crystal & symmetry & theory & perceptual lightness L* & a* & colour coordinate b* & C* \\
\hline
Hf$_3$Zr$_3$AlSb$_2$ & P-62m, #189 & DFT-r2SCAN & 77 & 5 & 9 & 10 \\
Ca$_3$Al$_4$Si$_2$ & C2/m, #12 & DFT-r2SCAN & 73 & 0.00 & 2 & 2 \\